First-principles data

- Ti2AlC(0001) slab in R3m, #160, terminated by Ti over C and, on the other side, terminated by Al over Ti: DFT-r2SCAN surface energy averaged over both terminations 2.06 J/m2, mean tensile surface stress τ (in-plane average) 2.0 N/m
- cubic antiperovskite Na3OCl(210) slab, terminated by a half layer of NaCl over Na2O: DFT-r2SCAN Δz of surface Na (positive away from the slab center) -0.23 Å, Δz of surface Cl (positive away from the slab center) -0.28 Å
- NaHoGeO4(010) slab in Pnma, #62, terminated by a half layer of Na over O, from the bulk band edges: DFT-r2SCAN (remark: 4f levels left out) CBM depth below vacuum 2.14 eV
- Ag2GeO3 in P212121, (010) surface, ending in Ag over O and AgGe: DFT-r2SCAN surface energy 0.77 J/m2
- Pd3CuAl4(10-11) slab in R3, #146, terminated by PdAl over PdAl and CuAl: DFT-r2SCAN work function Φ 4.29 eV
- C2H4LiO5P(010) slab in P21/c, #14, terminated by H over Li, from the bulk band edges: r2SCAN+rVV10 ionization potential (IP) 7.18 eV
- MoNi3 in Pmmn, (010) surface, ending in 2 Ni over MoNi: DFT-r2SCAN work function Φ 4.76 eV
- Y2MoCrSi2C in Cm, (001) surface, ending in Si over Y and Cr and, on the other side, ending in Si over Y and Mo: DFT-r2SCAN surface energy averaged over both terminations 1.44 J/m2, mean tensile surface stress τ (in-plane average) 1.0 N/m
- c-silicon, Ga–vacancy pair: DFT-HSE06 (remark: at or just beyond a band edge in HSE06) E(-1/-2) - E_VBM 1.22 eV, E_CBM - E(-1/-2) -0.07 eV
- PdB2O4 in I-42d, #122, N dopant on an O site, site 16e at 0.07 0.66 0.25: r2SCAN with HSE06 band edges E(+1/0) - E_VBM 0.43 eV, E_CBM - E(+1/0) 2.49 eV, E(0/-1) - E_VBM 2.30 eV, E_CBM - E(0/-1) 0.62 eV
- Cu2HgSnSe3S(110) slab in Cm, #8, terminated by Se over Cu: DFT-r2SCAN work function Φ 5.85 eV
- cordierite (Mg2Al4Si5O18), vacant O site, site 16m at 0.08 0.06 0.15, in the growth that favours it most: r2SCAN with HSE06 band edges ΔE_f(q = +2) with the Fermi energy at the VBM -4.24 eV, ΔE_f(q = +1) with the Fermi energy at the VBM -0.59 eV, ΔE_f(q = 0) with the Fermi energy at the VBM 1.76 eV, ΔE_f(q = -1) with the Fermi energy at the VBM 8.61 eV
- SrZn2N2(10-11) slab in P-3m1, #164, terminated by Zn over N, from the bulk band edges: DFT-HSE06 CBM depth below vacuum 1.70 eV
- BaLaAuTeSe2 in Cmcm, #63, vacant Te site: r2SCAN+rVV10 with HSE06 band edges (remark: further charges may be stable) FWHM at 300 K of the luminescence from electron capture by a centre of charge +2 0.40 eV
- 4H-silicon carbide in P63mc, #186, K dopant on a Si site, site 2a at 0 0 0: r2SCAN with HSE06 band edges E(-2/-3) - E_VBM 2.63 eV, E_CBM - E(-2/-3) 0.52 eV
- strontium thioaluminate(011) slab in Cccm, #66, terminated by 2 S over Al, from the bulk band edges: DFT-HSE06 ionization potential (IP) 7.35 eV
- Ni2CuAl(111) slab in P4/mmm, #123, terminated by Ni2CuAl over Ni2CuAl: DFT-r2SCAN surface energy 2.02 J/m2
- Ba5P2O2 in Ima2, #46, vacant P site, in the growth that favours it most: r2SCAN+rVV10 with HSE06 band edges (remark: further charges may be stable) ΔE_f(q = +2) with the Fermi energy at the VBM -2.29 eV, ΔE_f(q = +1) with the Fermi energy at the VBM -1.33 eV, ΔE_f(q = 0) with the Fermi energy at the VBM 0.19 eV, ΔE_f(q = -1) with the Fermi energy at the VBM 2.13 eV
- hexagonal tungsten disilicide(10-10) slab, terminated by a half layer of Si over W and, on the other side, terminated by a half layer of Si over Si: DFT-r2SCAN surface energy averaged over both terminations 2.24 J/m2, mean tensile surface stress τ (in-plane average) 3.2 N/m
- Y4MgAg2Zn(10-11) slab in R-3m, #166, terminated by a half layer of Mg over Y: DFT-r2SCAN half the trace of the surface stress tensor (tensile positive) 1.1 N/m
- CaC2O4·3H2O in P-1, #2: r2SCAN+rVV10 exfoliation energy without layer relaxation 66.3 meV/Å^2, basal spacing of the crystal 6.50 Å, closest atomic contact between neighboring layers 1.67 Å
- Ca2ZrTiSi2O10 in P-1, #2, P dopant on a Si site: DFT-HSE06 (remark: further charges may be stable) E(+1/0) - E_VBM 4.00 eV, E_CBM - E(+1/0) 1.01 eV
- LaRhSn2 in Cmcm, (010) surface, ending in Sn over La: DFT-r2SCAN Δz of surface Sn (positive away from the slab center) -0.07 Å
- CoGa2F9 in C2/m, (110) surface, ending in half a plane of F over CoF, from the bulk band edges: r2SCAN+U ionization potential (IP) 10.11 eV